First-principles data

- Ru(0001) (clean) vs. a-HfO<sub>2</sub> (6.7 OH nm⁻²), initial uptake of dichlorobis(cyclopentadienyl)hafnium after the inhibitor (dimethylamino)trimethylsilane (100 Pa; a full layer wherever it stays), precursor supplied at 10 Pa: transition-state theory on r2SCAN+rVV10 (no better than guessing on published processes) (remark: this method missed its lab check on sticking probabilities; first steps on ideal surfaces, not a film's selectivity; one patch of a glass that a learned potential made; this approach missed its lab check on selectivity; uptake on HfO2 is rough; uptake on Ru(0001) may be too high) log10 of the uptake rate on Ru(0001) over that on HfO2 (150 °C) 23.8, log10 of the uptake rate on Ru(0001) over that on HfO2 (250 °C) 19.0